Calculated properties

PET-OMat-S (machine-learned potential) gives GeSi<sub>4</sub> (space group Cm) (-0.5% isotropic strain within the (100) plane) a mean atomic volume of 20.8 Å3/atom.

PET-OMat-S (machine-learned potential) gives Ge<sub>3</sub>SeTe<sub>2</sub> (space group C2/m) (under 4 GPa pressure) a mean atomic volume of 23.9 Å3/atom.

rev-vdW-DF2 predicts that HfMoSi4 (space group F222) has a DOS within ~0.2 eV of E<sub>F</sub> of 0.307 states/eV per atom.

DFT-r2SCAN predicts that GaAl5P3As3 (space group P3m1) has a unit cell dimension a of 3.942 Å, a c-axis length of 19.31 Å, a calculated density of 3.338 g/cc, a mean nearest-neighbor separation of 2.396 Å, a shortest bond length from Al to its first coordination sphere of 2.368 Å and a largest Al–ligand distance in the first coordination shell of 2.456 Å.

PBE+D3 predicts that NaTlSb<sub>2</sub>S<sub>4</sub> (space group C2/m) has a calculated lowest direct band-gap energy E<sub>dir</sub> of 0.799 eV.

DFT-PBE predicts that WRu2Al (space group Fm-3m) has a compression modulus of 258 GPa.

SevenNet-0+D3(BJ) (machine-learned potential) predicts that GeSi3O8 (space group C2) (-2.25% biaxial strain in the (001) plane) has a mean atomic volume of 13.4 Å3/atom.

revPBE gives Ti<sub>3</sub>HfCP<sub>3</sub> (space group R3m) (uniaxial strain ε = -1.5% along [0001]) a calculated electronic band gap of 0.00 eV.

SevenNet-0 (machine-learned potential) predicts that Cd<sub>2</sub>ZnTe<sub>3</sub> (space group Cmc2<sub>1</sub>) (-1% isotropic strain within the (010) plane) has a mean atomic volume of 33.7 Å3/atom.

DFT-PBE predicts that HfVO<sub>4</sub> (space group P-4m2) has a largest local magnetic moment (spin contribution) of 1.041 μ_B.

PBE+D3(BJ) gives TiPb<sub>2</sub>S<sub>6</sub> (space group P-3m1) (remark: doubtful: the gap is so narrow that the bands may be crossed or inverted) a calculated electronic band gap of 0.02 eV.

DFT-PBEsol predicts that CSiO<sub>4</sub> (space group P2<sub>1</sub>) has a direction-averaged hole mass m<sub>h</sub> (harmonic mean) of 2.591 mₑ, a shear modulus (VRH average) of 67.03 GPa and an isotropic Young's modulus in the Voigt–Reuss–Hill (VRH) scheme of 145.8 GPa.